DFT results

Calculations on tetragonal Hf2SiGeO8 (I-4m2) with r2SCAN yield a volume per atom of 11.1 Å³/atom.

With r2SCAN, we obtain for a (001) slab of orthorhombic LiLaGe2 (Pnma) (slab thickness = 10.8 Å) an average nearest-neighbor distance of 2.695 Å, a film thickness (nucleus to nucleus) of 9.557 Å and a separation of the closest pair of atoms of 2.544 Å.

With r2SCAN, we obtain for substitutional Ru on the Ir site (Ru_Ir) in tetragonal Ca4Ir (I41/amd) (1 of 6 replaced) a substitutional energy of 1.74 eV.

Calculations on a (110) slab of orthorhombic K2LiInAs2 (Cmce) (slab thickness = 9.9 Å) with HSE12s yield a theoretical band-gap energy of 1.28 eV.

Calculations on orthorhombic ordered In0.625Ga0.375 (Fmmm) with LDA (remark: doubtful: it includes the strain energy of another functional's geometry) yield an enthalpy of mixing ΔH_mix with respect to pure I4/mmm indium and I4/mmm gallium of 35.96 meV per atom.

With HSE06+D3(BJ), we obtain for substitutional Ti on the Hf site (Ti_Hf) (10-fold site) in tetragonal Hf3Te2 (I4/mmm) (x_Ti = 3.7%) a DOS within ~0.4 eV of E_F of 0.382 states/eV per atom.

Calculations on rock-salt titanium mononitride (Fm-3m) with PBEsol+U yield a DOS within ~0.4 eV of E_F of 0.396 states/eV per atom.

With PBEsol, we obtain for substitutional Cs on the Ba site (Cs_Ba) in double perovskite Ba2TmNbO6 (1 of 8 replaced) a cell length a of 8.361 Å, an average distance from the impurity site to the 12 nearest atoms of 3.059 Å and an atomic volume change ΔΩ/Ω_0 of -0.188 %.

With LDA, we obtain for Re substituting for Ge in A15 V3Ge (Pm-3n) (1 in 8) a DOS within ~0.4 eV of E_F of 1.165 states/eV per atom.

Calculations on substitutional In on the Ge site (In_Ge) (site 3 of 4) in tetragonal ordered Ge0.7Si0.3 (I-4m2) (1 of 21 replaced) with r2SCAN yield a substitutional energy of 0.84 eV.

Calculations on substitutional Ru on the Co site (Ru_Co) in rhombohedral La3CoBi (R-3m) (1 of 7 replaced) with optPBE-vdW (remark: doubtful: it includes the strain energy of another functional's geometry) yield a substitutional energy of -0.13 eV.

Calculations on a neutral Hf-on-Zr antisite defect (Hf_Zr) in trigonal Hf3Zr3PdSb2 (P31m) (27-atom simulation cell) with r2SCAN+SOC yield a DOS within ~0.4 eV of E_F of 0.608 states/eV per atom.

With PBEsol+DMFT, we obtain for substitutional Zn on the Cu site (Zn_Cu) in tetragonal LuCu2O4 (I41/a) (1 of 8 replaced) (remark: doubtful: the cells may differ in a second way, such as a distortion that only some of them made, so their differences needn't come from the stated change) a largest persistent d-electron local moment in the paramagnet of 0.528 μB.

Calculations on substitutional Mg on the Ti site (Mg_Ti) in half-Heusler TiPtGe (1 of 8 replaced) with PBEsol yield a substitutional energy of 1.63 eV.

Calculations on a neutral Ni vacancy (site 5 of 5) in MnNi14As (P4/mmm) (32-atom cell) with r2SCAN yield a DOS within ~0.4 eV of E_F of 0.959 states/eV per atom, an electron spin polarization in an energy window around E_F of -63.20 %, a total magnetic moment per cell of 24.43 μB and a maximum atom-resolved spin moment of 3.722 μB.

With r2SCAN, we obtain for the (101) surface of BaAl2Te4 (P4/nbm) (13.1 Å film) an EA of 3.47 eV.